First-principles data

Calculations on tetragonal ordered LaSe₀.₈S₀.₂(100) surface (I4/mmm) (8.5 Å film) with PBEsol (remark: doubtful) yield an average DOS within approximately ±0.2 eV of the Fermi level of 0.738 states/eV per atom.

With HSE06, we obtain for Tl substituting for Al (site 2 of 2) in La5InAl4 (P4/mmm) (1 in 16) a ΔE_sub of -0.11 eV.

Calculations on cubic ScTaCr₄ (F4̄3m) with HSE06 yield an average DOS within approximately ±0.4 eV of the Fermi level of 0.399 states/eV per atom.

Calculations on the (100) surface of CrPtNi3 (C2/m) (19.0 Å film) with HSE06 yield an average DOS within approximately ±0.2 eV of the Fermi level of 0.732 states/eV per atom.